Calculations on a-InZnO (In:Zn = 1:3) (defect-free, quenched sample 7) with HSE06 ΔSCF on r2SCAN geometries (remark: such values missed their lab check; a learned potential made the glass) yield a change in mean BE(O 1s) − mean BE(In 3d) vs. crystalline In2O3 of -0.04 eV and a change in mean BE(O 1s) − mean BE(Zn 2p) vs. crystalline ZnO of -0.43 eV.
Calculations on a-In–Ga–Zn–O with cation ratio In:Ga:Zn = 2:1:3 (defect-free) with LAK ΔSCF on r2SCAN geometries (remark: such values missed their lab check; a learned potential made the glass) yield a highest value over 7 quenched samples of the change in the mean O 1s less In 3d binding-energy difference relative to crystalline In2O3 of 0.12 eV, a sample-to-sample variation (1σ) of the shift in the average O 1s minus In 3d binding-energy separation for 7 quenched samples of 0.07 eV, a shift in mean EB(O 1s) − EB(Zn 2p) with respect to crystalline ZnO, mean over 7 quenched samples of -0.39 eV, a shift of the mean BE(O 1s) − BE(Zn 2p) versus crystalline ZnO, minimum over 7 quenched samples of -0.51 eV, a highest value over 7 quenched samples of the change in the mean O 1s less Zn 2p binding-energy difference relative to crystalline ZnO of -0.30 eV and a sample-to-sample variation (1σ) of the shift in the average O 1s minus Zn 2p binding-energy separation for 7 quenched samples of 0.08 eV.
Calculations on a-In–Ga–Zn–O with cation ratio In:Ga:Zn = 2:1:2 (defect-free, quenched sample 5) with HSE06 ΔSCF on r2SCAN geometries (remark: such values missed their lab check; a learned potential made the glass) yield a change in mean BE(O 1s) − mean BE(In 3d) vs. crystalline In2O3 of 0.02 eV, a change in mean [BE(O 1s) − BE(Ga 2p)] vs. crystalline β-Ga2O3 of -0.37 eV and a change in mean BE(O 1s) − mean BE(Zn 2p) vs. crystalline ZnO of -0.36 eV.
With r2SCAN ΔSCF, we obtain for a-InGaO (In:Ga = 1:1) (defect-free, quenched sample 7) (remark: such values missed their lab check; a learned potential made the glass) a change in mean BE(O 1s) − mean BE(In 3d) vs. crystalline In2O3 of 0.12 eV and a change in mean [BE(O 1s) − BE(Ga 2p)] vs. crystalline β-Ga2O3 of -0.34 eV.
Calculations on a-In–Ga–Zn–O with cation ratio In:Ga:Zn = 1:1:4 (defect-free) with r2SCAN ΔSCF (remark: such values missed their lab check; a learned potential made the glass) yield a highest value over 6 quenched samples of the change in the mean O 1s less In 3d binding-energy difference relative to crystalline In2O3 of 0.20 eV, a sample-to-sample variation (1σ) of the shift in the average O 1s minus In 3d binding-energy separation for 6 quenched samples of 0.06 eV, a shift in mean EB(O 1s) − EB(Zn 2p) with respect to crystalline ZnO, mean over 6 quenched samples of -0.28 eV, a shift of the mean BE(O 1s) − BE(Zn 2p) versus crystalline ZnO, minimum over 6 quenched samples of -0.37 eV, a highest value over 6 quenched samples of the change in the mean O 1s less Zn 2p binding-energy difference relative to crystalline ZnO of -0.15 eV and a sample-to-sample variation (1σ) of the shift in the average O 1s minus Zn 2p binding-energy separation for 6 quenched samples of 0.08 eV.
Calculations on a-InZnO (In:Zn = 1:2) (defect-free, quenched sample 6) with LAK ΔSCF on r2SCAN geometries (remark: such values missed their lab check; a learned potential made the glass) yield a change in mean BE(O 1s) − mean BE(In 3d) vs. crystalline In2O3 of -0.06 eV and a change in mean BE(O 1s) − mean BE(Zn 2p) vs. crystalline ZnO of -0.51 eV.